First-principles data

Calculations on a near-interface V_O–Cl defect in the o-HfO2(100)/a-SiO2 stack (0.3 Å from interface 1, on the orthorhombic HfO2 side) with HSE06 (remark: one site in one model; shallow levels aren't counted; the passivant doesn't stay bonded at the defect; includes a wider rearrangement of the stack; its depth differs with its charge) yield a stable charge with the Fermi level at the VBM of orthorhombic HfO2 of 3 e and a stable charge with the Fermi level at the CBM of orthorhombic HfO2 of -1 e.